Bi (01-12) contact to single-layer phosphorene by r2SCAN+rVV10 → unrelaxed work of separation 0.393 J/m², spacing 3.33 Å, work function of the contact 4.09 eV, change of vacuum level on adding the sheet 0.347 eV
NbGe2 (0001) (P6222)/SiSe2 (010) (Ibam) interface by r2SCAN+rVV10 with HSE06 band edges (remark: this method failed a lab check: a barrier's change between two metals on one substrate) → electron barrier 0.781 eV, hole barrier 1.88 eV
SiC (111)A (F-43m)/GaN (0001)B (P63mc) interface, fit 3 by r2SCAN+rVV10 with HSE06 band edges → valence offset (film less substrate) 1.11 eV, conduction offset (film less substrate) 0.131 eV; vs experiment: the interface of GaN with SiC: valence band offset 0.48 eV (in size, (0001) face, type II, capacitance-voltage); the interface of SiC with GaN: conduction band offset 0.62 eV (in size, on 6H-SiC, type-II)
P-3m1 PtSe2(0001) on C2/c Nb2O5(001) by r2SCAN+rVV10 (remark: this method failed a lab check: work of separation) → work of separation 0.259 J/m²